Simulation summary

With r²SCAN-D4/SMD//B3LYP-D4, we obtain for the aqueous cleavage of the Ge-F bond of [GeF4-F]⁻ by water (helped by HF) (3 further explicit waters, etchant at 1 mol/L, associative path) (remark: this method missed its lab check; the change with temperature is unreliable) a log10 of the Eyring rate per bond in s⁻¹ (80 °C, 1 mol/L of etchant) of 4.2.
With RPBE//r²SCAN+rVV10, we obtain for an inhibitor layer of butylamine (bound by BuNH2 → C4H10N* + ½ H2) on clean copper (111) surface (simulation cell cross-section 1.48 nm²) (remark: r2SCAN+rVV10 missed its lab check on layers' densities and losses; the full layer is unfavourable at 200 °C and 100 Pa) a saturation coverage (until sites run out or further molecules gain over 0.5 eV less than the first) of 6.1 molecules per nm².
Calculations on a single Bi impurity in carbon-doped silicon oxide (SiCOH) with 25% CH2 bridging (charge state +2, averaged over the lowest-energy site in each cell) with r2SCAN (remark: the glass is a bond-switching model) yield a Bader charge of Bi of 1.45 e and a net spin moment of 1 μB.
Calculations on a gallium dangling bond back-bonded to three nitrogen atoms near the interface of SiO2 on polar Al0.25Ga0.75N faces (0.6 Å into the Al0.25Ga0.75N from interface 1, the metal face, (0001), of Al0.25Ga0.75N against SiO2, total charge 0, reaction: Ga• + H2O → Ga-OH + H) with LC-ωPBE (remark: one path at one site in one model; the released atom ends up bonded, not free; an end point may not be fully relaxed; may include a change elsewhere in the stack; the end is hardly a minimum; the reactants have a lower arrangement; the products have a lower arrangement; not checked against measurements) yield a reaction energy (final less initial state) of 1.94 eV.
Calculations on the reaction C-H* + RuO4 → C-(RuO4·H)* at a full inhibitor layer of butyltrihydroxysilane (bound by Si(nBu)(OH)3 → SiC4H11O3* + H*; 2.8 per nm²) on methylated amorphous SiO2 with 2.8 × 10¹⁴ Si-CH3/cm² and 1.4 × 10¹⁴ OH/cm² (SiOCH model) (10 Pa gas pressure, 1.45 nm² cell) with transition-state theory on HSE06-D3(BJ)//r²SCAN+rVV10 (remark: not checked against measurements; an unconfirmed saddle; one patch of a glass that a learned potential made; the slab may have a lower form; with estimated vibrations) yield a log10 of the net rate per site in s⁻¹, ignoring competing reactions (150 °C) of -10.7, a log10 of the net rate per site in s⁻¹, ignoring competing reactions (250 °C) of -8.7 and a log10 of the net rate per site in s⁻¹, ignoring competing reactions (350 °C) of -7.2.
With r²SCAN+rVV10, we obtain for the reaction Mo(NMe2)4 → C8H23MoN4* + H* (by C-H scission; Mo(NMe2)4 = tetrakis(dimethylamido)molybdenum) at a full inhibitor layer of acetic acid (bound by AcOH → C2H3O* + O* + ½ H2; 3.9 per nm²) on bare Mo(110) (1.54 nm² cell) (remark: not checked against measurements; an unconfirmed saddle) a transition-state energy (relative to the separated reactants) of 0.07 eV and a shift of the transition-state energy by the inhibitor (inhibited less uninhibited surface, each at its best site) of 4.01 eV.
With r2SCAN, we obtain for an O atom (bonded to 1 In and 2 Ga; 2.99 Å from the defect) at an O vacancy (charge 0; the missing O was bonded to 1 In and 2 Ga; nearest metals Ga at 1.6 Å, In at 1.7 Å, Ga at 2.5 Å, Zn at 3.0 Å and Ga at 3.5 Å) in InGaZnO4 in a low-density amorphous state at 5.53 g/cm³ (remark: such values missed their lab check; a learned potential made the glass) a quadrupole coupling C_Q of ¹⁷O of 3.72 MHz and a field-gradient asymmetry η of 0.65.
Calculations on the reaction MoF6 → MoF5* + F* (dissociative adsorption) on bare α-Al2O3(0001) (1.37 nm² cell) with r²SCAN+rVV10 (remark: not checked against measurements; other bonds change too) yield a reaction energy (from the separated reactants to the product) of -4.38 eV.
With r2SCAN, we obtain for an O atom (bonded to 3 Ga; 2.58 Å from the defect) at an O vacancy holding one H (charge -1; as H on metal; the missing O was bonded to 4 Ga; nearest metals Ga at 1.9 Å, Ga at 2.1 Å, Ga at 2.2 Å, Ga at 2.3 Å and Ga at 3.2 Å) in amorphous Ga2O3 (remark: such values missed their lab check; a learned potential made the glass; metals trap two of the electrons, and in HSE06 such forms are almost never as stable as charge +1) a quadrupole coupling C_Q of ¹⁷O of 5.15 MHz and a field-gradient asymmetry η of 0.30.
With r2SCAN, we obtain for Ni migration by the interstitial mechanism in wurtzite AlN (P63mc) (path: the lowest for long-range travel within one plane, charge 0) (remark: not checked against measurements) a migration barrier of 0.95 eV, a migration volume (positive if pressure raises the barrier) of 1.1 Å³, a slope of the migration barrier with tensile biaxial strain in the (001) plane of -2 meV/%, a slope of the migration barrier with tensile strain under uniaxial stress along [100] (minimum over orientations) of -26 meV/% and a slope of the migration barrier with tensile strain under uniaxial stress along [100] (maximum over orientations) of 17 meV/%.
Calculations on the ionizing collision of an electron with a free SiHF2Cl molecule producing SiHF2 + Cl⁺ + 2e with PBE0-D3(BJ)//ωB97X-D3(BJ) (remark: not checked against measurements) yield a thermochemical threshold energy at 0 K of 17.86 eV.
With r2SCAN, we obtain for Y(Hf) in baddeleyite-type HfO2 (charge state -1) a Bader charge of O (one atom 3.6 Å from the defect's centre) of -1.30 e and a Bader charge of O (one atom 4.6 Å from the defect's centre) of -1.35 e.
With r²SCAN+rVV10, we obtain for single Ni atom on suspended single-layer 1H-WSe2 with one V_Se in the top face (adsorption minimum, atom coming from beneath the sheet) a Bader charge of Ni of 0.23 e, a Hirshfeld moment of Ni of 0.00 μB, a net spin moment of 0 μB, a shortest Ni-Se distance of 2.20 Å and a shortest Ni-W distance of 2.54 Å.
Calculations on the band of the symmetric Mo-O stretch of O bonded to Mo (one mode per cell) at the reacting site after the step O-H* + MoO2Cl2 → O-MoO2Cl* + HCl on Si(100)-(2×1) with coadsorbed OH and H (one pair per dimer, all OH along one edge of the dimer row) (supercell cross-section 1.2 nm²) with PBEsol (remark: the product may have lower forms) yield a mean length of the stretching bonds of 1.691 Å.
Calculations on the reaction Ge-O + HF → Ge-F + H-O of one molecule with one Ge-O bond in a-GeO2 (attack on Ge bonded to 4 O, cleaving one 1.77 Å bond to O that bridges 2 Ge at 114°, site chosen for low product energy) with r²SCAN+rVV10 (remark: this method missed its lab check on reaction energies; a learned potential made the glass) yield a reaction energy (from the free gas and the empty glass, negative if favourable) of -1.03 eV.
Calculations on a Zn atom (neighbours O at 1.94, 2.00, 2.04 and 2.44 Å; nearest metal Ga at 2.65 Å; 2.19 Å from the defect) at an O vacancy (charge +1; the missing O was bonded to 1 Ga and 2 Zn; nearest metals Ga at 1.5 Å, Zn at 2.1 Å, Zn at 2.2 Å, Ga at 2.9 Å and Ga at 3.2 Å) in non-crystalline Ga-Zn oxide of metal composition Ga:Zn = 1:1 with r2SCAN (remark: not checked against measurements; a learned potential made the glass; the isotropic part lacks core polarization; this form is never the stable one in HSE06) yield an isotropic ⁶⁷Zn hyperfine coupling of 226 MHz, a principal ⁶⁷Zn hyperfine value (smallest in size) of 216 MHz, a principal ⁶⁷Zn hyperfine value (middle in size) of 220 MHz and a principal ⁶⁷Zn hyperfine value (largest in size) of 242 MHz.